First-principles data

Calculations on Cs3RbAg2PAs (Pm) with LDA (remark: doubtful: it includes the strain energy of another functional's geometry) yield a mixing energy relative to Cs4Ag2PAs and Rb4Ag2PAs in the Amm2 structure of 2.843 meV per atom.